DFT results

anatase titania, point defect Fe$_\text{Ti}$, charge 0, spin 2, about D2d symmetry, nucleus: Ti with 6 O at 1.89 to 2.01 Å, 3.78 Å from the atom with the most spin, mean of 4 alike by PBEsol on HSE06 geometries (remark: not checked against measurements; the sign means little, as η is near 1) => quadrupole coupling eQVzz/h of ⁴⁷Ti -6.84 MHz